Relaxed structures from a DFT study of Ge on Al's site at the Al core of the 30° Shockley partial in AlSb (F-43m)

They can include metastable forms and reference structures, such as a clean host or a free molecule. Learned potentials proposed many of the starting structures, and made any amorphous part.

The defect in the dipole's cell (Al287GeSb288, net moment 1 μB), relaxed in r2SCAN:
576
Lattice="23.3494 -21.4254 1.0394 22.1577 21.4254 -0.9375 0 0 17.4789" pbc="T T T"
Sb 13.612 10.245 -0.404
Al 16.153 11.126 -0.265
Al 31.297 11.148 -0.329
Sb 18.729 6.682 -0.216
Sb 26.308 6.674 -0.181
Al 21.257 7.564 -0.179
Al 28.82 7.564 -0.241
Sb 21.231 10.239 -0.192
Sb 28.792 10.233 -0.241
Al 23.756 11.127 -0.185
Sb 16.184 13.81 -0.237
Al 18.725 14.694 -0.156
Al 26.281 14.696 -0.176
Al 26.378 4.003 -0.125
Sb 23.761 13.802 -0.144
Sb 18.792 17.372 -0.064
Sb 26.311 17.371 -0.091
Al 16.547 0.446 0.036
Al 24.007 0.436 0.033
Al 21.331 18.281 -0.033
Sb 14.083 -0.479 0.097
Al 29.273 -3.119 0.249
Al 14.127 -3.158 0.288
Sb 31.911 -7.561 0.419
Sb 34.448 -3.913 0.409
Al 11.687 -6.841 0.501
Al 34.443 -6.626 0.523
Sb 11.693 -4.213 0.507
Sb 9.141 -7.625 0.647
Al 6.661 -3.137 0.783
Al 36.994 -3.086 0.92
Sb 6.73 -0.449 0.969
Al 4.272 0.476 1.054
Sb 44.881 -0.463 1.172
Al 42.392 0.454 1.233
Sb 4.611 3.138 1.325
Sb 37.191 -0.398 1.426
Al 7.185 4 1.405
Sb 7.24 6.684 1.498
Al 37.601 4.069 1.623
Sb 37.615 6.731 1.66
Al 9.792 7.541 1.696
Sb 12.435 3.064 1.82
Sb 35.063 3.263 1.832
Al 32.582 7.624 1.8
Sb 32.571 10.281 1.83
Al 12.345 11.163 1.757
Al 14.961 3.995 1.946
Sb 14.91 6.676 1.863
Sb 30.089 6.689 1.937
Sb 17.43 10.244 1.933
Al 30.139 4.019 1.997
Sb 22.525 6.673 2.014
Al 17.445 7.564 1.955
Al 25.044 7.562 2.005
Sb 25.014 10.233 1.996
Al 19.963 11.128 1.991
Al 27.531 11.122 1.953
Sb 19.98 13.806 2.032
Sb 27.526 13.79 1.992
Sb 10.408 -0.664 2.081
Sb 32.763 -0.425 2.128
Sb 20.076 3.114 2.062
Sb 27.644 3.111 2.065
Al 22.594 4.001 2.076
Al 22.509 14.699 2.051
Sb 22.562 17.375 2.144
Al 25.088 18.284 2.12
Sb 25.306 -0.459 2.215
Al 12.794 0.428 2.241
Al 20.242 0.445 2.23
Al 27.811 0.441 2.174
Sb 17.741 -0.452 2.27
Sb 20.402 -18.293 2.396
Al 22.926 -17.387 2.361
Sb 22.996 -14.711 2.443
Al 22.992 -6.689 2.447
Sb 22.931 -4.016 2.372
Al 17.875 -3.124 2.394
Al 25.451 -3.129 2.378
Al 17.974 -13.809 2.507
Al 25.526 -13.82 2.455
Sb 17.977 -11.139 2.533
Sb 25.552 -11.141 2.483
Al 28.086 -10.256 2.531
Al 20.495 -10.25 2.483
Sb 20.473 -7.577 2.463
Sb 28.082 -7.573 2.5
Al 15.423 -6.702 2.542
Sb 15.375 -4.03 2.482
Sb 30.578 -3.991 2.48
Al 33.116 -3.081 2.545
Al 30.617 -6.68 2.58
Al 10.402 -3.258 2.646
Sb 33.166 -11.183 2.687
Al 12.94 -10.287 2.669
Sb 12.927 -7.631 2.701
Sb 35.718 -7.561 2.737
Ge 35.069 0.74 2.683
Al 7.88 -6.747 2.849
Sb 7.89 -4.088 2.921
Al 38.267 -6.709 2.976
Sb 38.327 -4.023 3.067
Al 8.182 0.436 3.086
Al 40.895 -3.151 3.17
Sb 3.069 -0.459 3.238
Al 0.581 0.458 3.301
Sb 41.16 -0.481 3.403
Al 38.687 0.423 3.533
Sb 8.497 3.08 3.58
Sb 38.82 3.112 3.762
Al 11.076 3.906 3.939
Sb 11.074 6.613 3.911
Al 36.372 7.619 3.863
Al 33.83 4.2 4.017
Sb 33.83 6.831 3.994
Al 13.608 7.547 4.024
Sb 13.613 10.246 3.968
Al 31.31 11.144 4.038
Al 28.826 7.577 4.128
Sb 28.797 10.245 4.128
Al 16.151 11.133 4.106
Sb 16.175 13.82 4.138
Sb 16.258 3.108 4.17
Sb 31.399 3.126 4.176
Al 18.788 4 4.228
Al 26.377 4.004 4.245
Sb 18.724 6.676 4.156
Sb 26.316 6.676 4.187
Al 21.252 7.562 4.192
Sb 21.231 10.237 4.178
Al 23.756 11.129 4.185
Sb 23.768 13.805 4.225
Al 18.717 14.696 4.22
Al 26.29 14.701 4.193
Al 31.499 0.441 4.332
Sb 23.871 3.11 4.27
Sb 18.774 17.374 4.322
Sb 26.339 17.378 4.277
Al 21.313 18.28 4.343
Sb 21.536 -0.453 4.41
Sb 29.018 -0.463 4.403
Al 16.431 0.441 4.429
Al 24.038 0.44 4.391
Sb 24.165 -18.289 4.541
Al 21.659 -3.124 4.547
Sb 13.919 -0.471 4.522
Al 19.167 -17.388 4.601
Al 26.706 -17.388 4.556
Sb 26.783 -14.71 4.642
Al 21.74 -13.818 4.636
Sb 24.263 -7.579 4.641
Al 19.21 -6.689 4.649
Sb 19.15 -4.018 4.578
Sb 26.733 -4.022 4.586
Al 29.257 -3.125 4.631
Sb 19.22 -14.713 4.676
Al 29.325 -13.83 4.712
Sb 21.755 -11.142 4.666
Sb 29.361 -11.144 4.729
Al 24.28 -10.254 4.664
Al 16.723 -10.249 4.728
Sb 16.699 -7.582 4.714
Al 26.791 -6.697 4.67
Al 14.101 -3.141 4.661
Sb 14.216 -11.154 4.827
Al 31.902 -10.259 4.847
Sb 31.917 -7.56 4.789
Sb 34.491 -3.921 4.786
Al 11.643 -6.71 4.876
Al 34.453 -6.632 4.89
Sb 11.605 -4.03 4.887
Sb 9.138 -7.618 5.016
Al 6.707 -3.15 5.15
Al 37.07 -3.123 5.26
Sb 6.918 -0.467 5.282
Al 35.131 0.724 5.3
Al 4.409 0.453 5.393
Sb 44.82 -0.462 5.568
Al 42.327 0.451 5.647
Sb 37.428 -0.485 5.703
Sb 4.633 3.127 5.687
Al 7.197 3.995 5.757
Sb 7.248 6.681 5.858
Al 37.619 4.097 5.957
Sb 37.633 6.752 6.026
Sb 35.12 3.251 6.114
Al 9.797 7.54 6.062
Al 12.344 11.165 6.129
Sb 12.403 3.046 6.202
Sb 14.9 6.662 6.237
Al 32.576 7.635 6.212
Sb 32.568 10.29 6.216
Al 14.943 3.975 6.322
Al 30.128 4.024 6.349
Sb 30.084 6.694 6.308
Al 17.437 7.557 6.325
Sb 17.427 10.238 6.3
Al 27.531 11.119 6.325
Sb 32.953 -0.399 6.446
Sb 20.081 3.115 6.43
Sb 27.635 3.112 6.437
Al 22.599 4.001 6.446
Sb 22.528 6.674 6.383
Al 25.046 7.561 6.373
Sb 25.013 10.232 6.366
Al 19.962 11.123 6.36
Sb 19.983 13.801 6.398
Sb 27.521 13.787 6.366
Al 22.512 14.698 6.418
Sb 22.568 17.374 6.506
Al 25.094 18.287 6.48
Sb 17.767 -0.456 6.591
Sb 25.276 -0.462 6.603
Al 20.262 0.446 6.574
Al 27.771 0.441 6.579
Al 22.916 -17.388 6.738
Sb 22.927 -4.016 6.746
Al 12.645 0.411 6.722
Sb 20.389 -18.296 6.776
Sb 22.99 -14.712 6.815
Al 25.52 -13.816 6.827
Sb 20.472 -7.573 6.838
Al 22.992 -6.689 6.82
Sb 15.379 -4.035 6.834
Sb 30.591 -3.989 6.844
Al 17.878 -3.127 6.753
Al 25.446 -3.131 6.752
Al 17.986 -13.796 6.875
Sb 17.982 -11.129 6.905
Sb 25.551 -11.138 6.852
Al 28.086 -10.254 6.903
Al 20.5 -10.245 6.856
Sb 28.085 -7.572 6.869
Al 15.428 -6.706 6.901
Al 30.62 -6.676 6.948
Al 33.125 -3.057 6.889
Al 12.94 -10.289 7.016
Sb 12.93 -7.634 7.014
Sb 33.167 -11.185 7.056
Sb 35.713 -7.56 7.114
Al 7.876 -6.755 7.225
Al 10.384 -3.256 7.164
Sb 7.874 -4.098 7.319
Al 38.26 -6.704 7.361
Sb 38.309 -4.021 7.473
Al 40.868 -3.136 7.555
Sb 3.108 -0.454 7.553
Al 0.617 0.458 7.633
Al 8.022 0.465 7.567
Sb 10.394 -0.656 7.714
Sb 41.038 -0.456 7.818
Al 38.539 0.486 7.969
Sb 8.464 3.102 7.963
Sb 38.783 3.156 8.138
Al 36.367 7.619 8.231
Al 11.059 3.91 8.318
Al 33.858 4.055 8.35
Sb 11.066 6.616 8.284
Sb 13.612 10.245 8.338
Sb 33.858 6.725 8.35
Al 13.603 7.547 8.395
Al 31.297 11.148 8.413
Sb 16.274 3.109 8.538
Sb 31.384 3.138 8.528
Sb 18.729 6.683 8.525
Al 28.821 7.565 8.504
Sb 21.23 10.239 8.549
Sb 28.792 10.234 8.5
Al 16.153 11.127 8.475
Sb 16.183 13.81 8.506
Al 31.605 0.481 8.612
Sb 23.869 3.107 8.644
Al 18.795 4.008 8.595
Al 26.378 4.003 8.621
Sb 26.309 6.673 8.56
Al 21.257 7.564 8.562
Al 23.755 11.127 8.556
Sb 23.76 13.803 8.597
Al 18.722 14.696 8.584
Al 26.28 14.697 8.565
Sb 29.103 -0.451 8.737
Sb 18.788 17.373 8.68
Sb 26.31 17.371 8.65
Al 21.327 18.282 8.707
Sb 14.085 -0.479 8.838
Sb 21.501 -0.453 8.79
Al 16.549 0.446 8.777
Al 24.007 0.436 8.774
Sb 24.174 -18.29 8.905
Al 26.714 -17.391 8.916
Al 21.648 -3.124 8.918
Al 19.149 -17.388 8.977
Sb 19.216 -14.712 9.048
Sb 26.786 -14.713 9.005
Al 21.737 -13.818 9.008
Sb 21.757 -11.142 9.036
Al 24.282 -10.253 9.035
Sb 24.268 -7.577 9.01
Al 19.2 -6.687 9.021
Al 26.795 -6.692 9.038
Sb 19.137 -4.015 8.95
Sb 26.742 -4.015 8.952
Al 14.127 -3.158 9.027
Al 29.268 -3.119 8.992
Al 29.33 -13.84 9.077
Sb 29.361 -11.152 9.098
Al 16.713 -10.251 9.099
Sb 16.686 -7.581 9.087
Sb 14.198 -11.143 9.197
Al 31.9 -10.262 9.216
Sb 31.912 -7.563 9.16
Al 11.687 -6.842 9.24
Sb 11.694 -4.214 9.247
Sb 34.466 -3.912 9.155
Al 34.443 -6.62 9.262
Sb 9.141 -7.625 9.387
Al 6.661 -3.139 9.525
Al 37.026 -3.07 9.652
Sb 6.728 -0.45 9.71
Al 4.269 0.475 9.796
Sb 44.874 -0.462 9.911
Al 42.381 0.451 9.975
Sb 37.193 -0.409 10.108
Sb 4.61 3.137 10.066
Al 7.184 4 10.145
Sb 7.24 6.684 10.238
Al 37.578 4.088 10.359
Sb 37.624 6.745 10.398
Al 9.792 7.541 10.436
Sb 35.073 3.258 10.543
Al 32.587 7.62 10.543
Al 12.343 11.166 10.497
Sb 12.435 3.064 10.56
Sb 14.91 6.677 10.604
Sb 32.572 10.278 10.57
Al 14.961 3.995 10.686
Al 30.152 4.01 10.742
Sb 30.094 6.683 10.676
Al 17.444 7.566 10.696
Al 25.046 7.561 10.746
Sb 17.428 10.246 10.674
Sb 25.015 10.233 10.736
Al 19.962 11.13 10.732
Al 27.532 11.122 10.694
Sb 27.526 13.79 10.732
Sb 10.409 -0.665 10.821
Sb 32.743 -0.455 10.847
Sb 20.077 3.114 10.802
Sb 27.651 3.109 10.805
Al 22.595 4 10.817
Sb 22.527 6.673 10.754
Sb 19.978 13.808 10.773
Al 22.507 14.7 10.792
Al 27.814 0.438 10.915
Sb 22.558 17.376 10.886
Al 25.085 18.284 10.861
Sb 17.744 -0.451 11.01
Sb 25.307 -0.459 10.954
Al 12.795 0.428 10.98
Al 20.246 0.445 10.972
Sb 20.396 -18.296 11.137
Al 22.92 -17.39 11.102
Sb 22.931 -4.015 11.111
Al 17.877 -3.123 11.134
Al 25.45 -3.129 11.117
Sb 22.993 -14.714 11.183
Al 17.977 -13.8 11.247
Al 25.523 -13.824 11.194
Sb 25.548 -11.147 11.222
Al 20.498 -10.246 11.223
Sb 20.474 -7.574 11.203
Sb 28.073 -7.585 11.239
Al 22.993 -6.688 11.186
Sb 15.377 -4.03 11.222
Sb 30.563 -4.014 11.217
Sb 17.981 -11.132 11.272
Al 28.081 -10.264 11.271
Al 15.424 -6.702 11.282
Al 30.604 -6.693 11.319
Al 33.086 -3.08 11.267
Al 35.053 0.719 11.343
Sb 33.166 -11.184 11.426
Al 12.94 -10.287 11.41
Sb 12.928 -7.63 11.44
Al 10.403 -3.259 11.385
Sb 35.715 -7.558 11.478
Al 7.881 -6.75 11.591
Al 38.264 -6.705 11.719
Sb 7.891 -4.09 11.662
Sb 38.323 -4.024 11.812
Al 8.181 0.436 11.825
Al 40.886 -3.145 11.913
Sb 3.061 -0.458 11.979
Al 0.57 0.457 12.043
Sb 41.142 -0.475 12.145
Al 38.652 0.403 12.245
Sb 8.497 3.08 12.32
Sb 38.801 3.103 12.49
Al 36.368 7.62 12.599
Al 11.076 3.907 12.678
Al 33.863 4.184 12.735
Sb 11.074 6.614 12.651
Sb 33.831 6.82 12.735
Sb 13.612 10.248 12.708
Al 13.608 7.549 12.764
Al 16.15 11.137 12.848
Al 31.315 11.136 12.781
Sb 16.259 3.108 12.91
Sb 31.424 3.109 12.909
Sb 18.724 6.676 12.895
Sb 26.32 6.673 12.927
Al 21.253 7.562 12.932
Al 28.832 7.574 12.866
Sb 21.231 10.237 12.917
Sb 28.8 10.242 12.867
Al 23.756 11.129 12.924
Sb 16.171 13.824 12.882
Al 26.29 14.701 12.933
Sb 23.875 3.109 13.011
Al 18.788 4 12.968
Al 26.383 4 12.984
Sb 23.768 13.805 12.963
Al 18.713 14.7 12.961
Sb 26.339 17.378 13.016
Sb 29.022 -0.462 13.145
Al 24.047 0.439 13.134
Al 31.515 0.415 13.053
Sb 18.768 17.378 13.064
Al 21.308 18.282 13.085
Sb 21.542 -0.452 13.152
Al 16.433 0.441 13.168
Sb 24.16 -18.291 13.281
Al 19.146 -17.395 13.339
Al 26.703 -17.39 13.296
Sb 19.151 -4.017 13.318
Sb 26.73 -4.025 13.325
Al 21.66 -3.123 13.287
Sb 13.92 -0.471 13.261
Sb 19.216 -14.718 13.414
Sb 26.781 -14.712 13.382
Al 21.736 -13.821 13.375
Sb 21.753 -11.145 13.405
Al 24.278 -10.256 13.403
Sb 24.26 -7.581 13.38
Al 19.211 -6.688 13.389
Al 26.788 -6.699 13.409
Al 14.101 -3.142 13.401
Al 29.252 -3.125 13.364
Al 29.324 -13.831 13.452
Sb 29.36 -11.146 13.469
Al 16.723 -10.248 13.467
Sb 16.7 -7.581 13.454
Sb 31.915 -7.562 13.527
Sb 34.48 -3.91 13.515
Sb 14.216 -11.154 13.567
Al 31.901 -10.26 13.586
Al 11.644 -6.711 13.617
Al 34.448 -6.619 13.626
Sb 11.606 -4.032 13.627
Sb 9.141 -7.623 13.757
Al 6.707 -3.15 13.889
Al 37.06 -3.105 13.998
Sb 6.917 -0.467 14.02
Al 35.109 0.716 13.954
Al 4.408 0.453 14.131
Sb 44.805 -0.46 14.314
Al 42.306 0.45 14.391
Sb 4.633 3.127 14.426
Sb 37.415 -0.476 14.451
Al 7.197 3.996 14.497
Sb 7.248 6.682 14.598
Al 37.603 4.093 14.686
Sb 37.632 6.749 14.76
Al 9.797 7.541 14.801
Sb 12.403 3.047 14.941
Sb 35.118 3.229 14.857
Al 12.343 11.169 14.867
Sb 14.9 6.662 14.976
Sb 30.089 6.689 15.047
Al 32.586 7.62 14.954
Sb 17.428 10.238 15.039
Sb 32.572 10.278 14.962
Al 14.943 3.975 15.061
Al 30.139 4.018 15.067
Sb 22.529 6.673 15.121
Al 17.437 7.556 15.064
Al 25.047 7.56 15.11
Sb 25.014 10.231 15.104
Al 19.962 11.123 15.099
Al 27.532 11.118 15.063
Sb 19.983 13.801 15.136
Sb 27.522 13.786 15.105
Sb 32.961 -0.395 15.194
Sb 20.082 3.114 15.169
Sb 27.643 3.109 15.176
Al 22.599 4 15.184
Al 22.512 14.698 15.156
Sb 22.569 17.374 15.244
Al 25.095 18.287 15.219
Sb 17.767 -0.456 15.331
Al 20.263 0.445 15.313
Al 27.787 0.438 15.322
Sb 25.287 -0.461 15.35
Sb 20.38 -18.297 15.512
Al 22.909 -17.39 15.476
Sb 22.929 -4.016 15.487
Al 17.878 -3.127 15.493
Al 25.447 -3.131 15.491
Al 12.645 0.411 15.46
Sb 22.987 -14.714 15.554
Al 17.984 -13.797 15.611
Al 25.517 -13.818 15.566
Sb 17.982 -11.129 15.644
Sb 25.549 -11.14 15.592
Al 28.084 -10.256 15.642
Al 20.499 -10.245 15.595
Sb 20.473 -7.573 15.578
Sb 28.082 -7.574 15.608
Al 15.428 -6.707 15.641
Al 22.992 -6.689 15.56
Sb 15.379 -4.036 15.574
Sb 30.585 -3.993 15.578
Al 33.111 -3.045 15.614
Al 30.616 -6.678 15.684
Sb 33.167 -11.183 15.795
Al 12.94 -10.292 15.756
Sb 12.93 -7.636 15.755
Sb 35.711 -7.554 15.85
Al 10.384 -3.256 15.902
Al 7.877 -6.756 15.963
Al 38.255 -6.695 16.104
Sb 7.875 -4.099 16.057
Sb 38.297 -4.005 16.215
Al 40.861 -3.133 16.298
Sb 3.108 -0.454 16.291
Al 8.023 0.465 16.304
Sb 10.395 -0.656 16.449
Al 0.617 0.458 16.369
Sb 41.021 -0.454 16.58
Al 38.517 0.499 16.69
Sb 8.465 3.102 16.702
Sb 38.782 3.161 16.868
Sb 11.066 6.616 17.024
Al 36.369 7.611 16.966
Al 11.06 3.91 17.057
Al 33.857 4.03 17.062
Sb 33.865 6.705 17.107
Al 13.604 7.547 17.133
Al 31.624 0.496 17.327
Sb 16.273 3.108 17.276
Sb 31.377 3.146 17.268
Al 18.795 4.008 17.334
Sb 23.869 3.107 17.382
Sb 21.501 -0.454 17.53
Sb 29.124 -0.451 17.494
Sb 24.173 -18.29 17.642
Al 19.151 -17.387 17.716
Al 26.715 -17.39 17.655
Sb 26.786 -14.712 17.744
Al 21.736 -13.818 17.748
Sb 19.137 -4.016 17.69
Sb 26.745 -4.014 17.694
Al 21.648 -3.125 17.658
Sb 19.213 -14.712 17.786
Al 29.33 -13.839 17.817
Sb 29.361 -11.151 17.837
Sb 21.757 -11.142 17.775
Al 16.712 -10.254 17.838
Al 24.282 -10.252 17.775
Sb 16.685 -7.584 17.827
Sb 24.269 -7.576 17.75
Al 19.199 -6.689 17.76
Al 26.798 -6.69 17.778
Sb 14.198 -11.149 17.938
Al 31.9 -10.261 17.955
